Calculated properties

C, sheet | SevenNet-l3i5 (machine-learned potential) | average in-plane Young's modulus Y_2D 328.9 N/m
1T-HfS2 (space group P-3m1), -1.5% biaxial strain in the (0001) plane | LDA | volume per atom 20.3 Å^3/atom
PbGe3 (space group P-4m2, No. 115), on the lattice of SnGe3 | LDA | elastic stiffness constant C44 45.96 GPa | Poisson's ratio (Hill) 0.265 | aggregate compressional wave velocity V_P 4.030 km s⁻¹ | transverse acoustic velocity v_T in polycrystalline form 2.279 km s⁻¹ | Θ_D (elastic) 259.7 K
NaBiSeTe (space group R3m) | GW (G0W0@PBE) | calculated lowest direct band-gap energy E_dir 1.990 eV
Y2FeAlO6 (space group Fm-3m, No. 225) | GGA-PBEsol (remark: doubtful: it includes the strain energy of another functional's geometry) | heat of formation -2.80 eV/atom
AgInCl2 (space group R-3m, No. 166) | PET-MAD-S 1.6 (machine-learned potential) | lowest optical phonon frequency at Γ (imaginary shown as negative) 38.82 1/cm
TiVS4 (space group P-3m1, No. 164) | LDA (remark: doubtful: it includes the strain energy of another functional's geometry) | heat of formation -1.25 eV/atom
W2MoSi6 (space group C222), -0.5% uniaxial strain along [001] | GGA-PBEsol | longest center-to-vertex distance in the Si coordination polyhedron 2.679 angstrom | avg. transverse strain ε_T 0.138 %
PbSi7C8 (space group P3m1), at 20 GPa | HSE06 (remark: doubtful: the step to a band edge, which was taken from another method's bands, may not hold here) | calculated lowest direct band-gap energy E_dir 1.671 eV
NbRu2Al (space group Fm-3m) | LAK | density of electronic states g(E) within roughly 0.2 eV on either side of the Fermi level 0.022 states/eV per atom
TaMoCo4 (space group F-43m, No. 216) | GGA-PBEsol | lattice constant a 6.596 angstrom | ρ 11.87 g/cm3 | average nearest-neighbour interatomic distance 2.464 angstrom
Mg14SiBi (space group Amm2), +0.75% biaxial strain in the (001) plane | GGA-PBE | lattice constant a 10.30 angstrom | cell parameter along the b axis 6.536 angstrom | lattice constant c 10.91 angstrom | ρ 2.611 g/cm3 | average nearest-neighbour interatomic distance 3.108 angstrom | distance from magnesium to the closest atom in its first coordination shell 3.037 angstrom
Ge2SiN4 (space group P21/m, No. 11), +2% biaxial strain in the (001) plane | LDA | harmonic average of the effective mass of holes over crystal directions 1.232 m_0 | mean in-plane normal stress in the tension-positive convention 7.544 GPa
InF3 (space group P321) | LAK (remark: doubtful: it includes the strain energy of another functional's geometry) | structural energy difference relative to the R-3c form 24.51 meV atom⁻¹
ordered Zr0.5Ti0.5Si2 (space group Amm2, No. 38), -1.2% biaxial strain in the (100) plane | LDA | lattice constant a 3.615 angstrom | cell parameter along the b axis 3.529 angstrom | lattice constant c 13.79 angstrom | ρ 4.748 g/cm3 | average nearest-neighbour interatomic distance 2.509 angstrom | distance from silicon to the closest atom in its first coordination shell 2.389 angstrom
ordered Al0.75Ga0.25N (space group Pm-3m, No. 221), +2.25% biaxial strain in the (001) plane, other dimensions held | LAK | strain energy per atom 14.58 meV atom⁻¹ | mean in-plane normal stress in the tension-positive convention 12.64 GPa